crystal  space group  case  functional  remark  result
CdZnSn2O6  R3, rhombohedral  ε_biax = +2% in the (10-10) plane  PBEsol  -  c-axis length 14.71 angstrom; ρ 6.801 g cm⁻³; avg. NN distance rNN 2.066 angstrom; shortest bond length from Sn to its first coordination sphere 2.039 angstrom; maximum first-shell Sn–neighbour separation r_max 2.159 angstrom; strain perpendicular to the (10-10) plane -1.679 %
Pb2HfNbO6  P4/mmm, tetragonal  ε_[100] = -1%, uniaxial  LDA  -  c-axis length 8.119 angstrom; ρ 9.858 g cm⁻³; avg. NN distance rNN 2.172 angstrom; shortest bond length from Hf to its first coordination sphere 2.001 angstrom; maximum first-shell Hf–neighbour separation r_max 2.060 angstrom; average strain perpendicular to the loading direction 0.234 %
ZrMoN2  R-3m, rhombohedral  ε_[1-100] = +1.5%, uniaxial  PBE  -  c-axis length 14.96 angstrom; ρ 8.016 g cm⁻³; avg. NN distance rNN 2.228 angstrom; shortest bond length from Zr to its first coordination sphere 2.237 angstrom; maximum first-shell Zr–neighbour separation r_max 2.251 angstrom; average strain perpendicular to the loading direction -0.536 %
AlB5N6  P-6m2, hexagonal  -  PBE+D3(BJ)  doubtful  c-axis length 20.22 angstrom